Calculated properties

Compound, Symmetry, Method, Energy of formation [eV/atom]
trigonal SbBAs2, P-3m1, rev-vdW-DF2, 0.26
Au3AgSn4, P2/m, PBE, -0.14